An O atom (neighbours Ga at 1.84 Å (which has 4 O), Ga at 1.84 Å (4 O), Ga at 1.96 Å (5 O)) in amorphous Ga-Zn oxide (Ga:Zn = 1:2) (defect-free, quenched sample 4, 1 eV broadening, energy scale calibrated to ZnO's measured peak) was studied in LAK with a full core hole on r2SCAN geometries (remark: such values missed their lab check; a learned potential made the glass), where its photon energy at which the O K-edge absorption cross section first reaches 0.25 Mb equals 532.49 eV, its intensity-weighted mean energy of the O K-edge absorption (528–548 eV) equals 539.07 eV, its location of the 1st of 4 maxima in the O K-edge absorption cross-section equals 534.1 eV, its O K-edge absorption peak energy (2nd of 4 peaks) equals 537.0 eV, its O K-edge absorption peak energy (3rd of 4 peaks) equals 540.4 eV and its O K-edge NEXAFS peak position (4th of 4) equals 543.0 eV. An O atom (of a hydroxyl; neighbours Ga at 2.03 Å (which has 5 O), In at 2.26 Å (6 O), Zn at 2.38 Å (5 O); H at 0.968 Å; 0.97 Å from the defect) at interstitial H (charge +1; as a hydroxyl; nearest metals Ga at 2.5 Å, Zn at 2.7 Å, Zn at 2.7 Å, In at 2.8 Å and Zn at 2.8 Å) in a-InGaZnO$_{4}$ (cooling rate 3 K/ps) (smeared by 1 eV, energy axis anchored to the peak position measured for ZnO) was studied in r2SCAN with a full core hole (remark: such values missed their lab check; a learned potential made the glass), where its photon energy at which the O K-edge absorption cross section first reaches 0.25 Mb equals 533.11 eV, its intensity-weighted mean energy of the O K-edge absorption (528–548 eV) equals 539.16 eV, its location of the 1st of 3 maxima in the O K-edge absorption cross-section equals 535.2 eV, its O K-edge absorption peak energy (2nd of 3 peaks) equals 538.1 eV and its O K-edge absorption peak energy (3rd of 3 peaks) equals 543.4 eV.